Simulation summary

PBEsol predicts that PbSc2NbO6 (R32, no. 155) has a formation energy of -2.53 eV atom⁻¹.
PBEsol gives YMnAl (P4/nmm, no. 129) a S-wave velocity of the polycrystalline material of 2.596 km/s and an elastic Debye temperature θD of 320.4 K.